Computed values

| Compound | Case | Theory | Remark | log₁₀ of the equilibrium fractional surface coverage of the undissociated molecule at 250 °C, reactions excluded |
|---|---|---|---|---|
| amorphous SiO2 with 4.1 OH per nm² | dicarbonyl(methylcyclopentadienyl)(nitrosyl)molybdenum adsorbed on a full inhibitor layer of bis(dimethylamino)dimethylsilane (bound by SiMe2(NMe2)2 + H* → SiC4H12N* + C2H7N; 2.1 per nm²), 1.45 nm² cell, gas at 10 Pa | transition-state theory on rev-vdW-DF2//r²SCAN+rVV10 | not checked against measurements; one patch of a glass that a learned potential made; the slab has a lower form; with estimated vibrations | -7.9 |
| monoclinic HfO$_{2}$($\bar{1}$11) hydroxylated to 2.3 OH/nm² at terminal sites and 2.3 OH/nm² at bridging sites | tetrakis(ethylmethylamido)hafnium adsorbed, supercell area 1.31 nm², p$_{gas}$ = 10 Pa | transition-state theory on rev-vdW-DF2//r²SCAN+rVV10 | not checked against measurements | -6.1 |
| bare W(110) | HfCl4 adsorbed on a full inhibitor layer of pinacolborane (bound by HBpin → BC6H12O2* + ½ H2; 2.7 per nm²), 1.48 nm² cell, gas at 10 Pa | transition-state theory on r²SCAN+rVV10 | not checked against measurements; it binds more strongly between the inhibitors; rates may be too high at low temperature; with estimated vibrations | -9.3 |
| bare TiN(100) | tricarbonyl(cycloheptatriene)molybdenum adsorbed on a full inhibitor layer of 3-hexyne (bound by hexyne → C6H9* + ½ H2; 2.8 per nm²), less one molecule per cell,, 1.78 nm² cell, gas at 10 Pa | transition-state theory on rev-vdW-DF2//r²SCAN+rVV10 | not checked against measurements; its electronic state is in doubt; with estimated vibrations | -7.0 |
| bare Cu(110) | tricarbonyl(trimethylenemethane)ruthenium adsorbed on a full inhibitor layer of aniline (bound by aniline → C6H6N* + ½ H2; 3.7 per nm²), 1.08 nm² cell, gas at 10 Pa | transition-state theory on rev-vdW-DF2//r²SCAN+rVV10 | not checked against measurements; with estimated vibrations | -9.5 |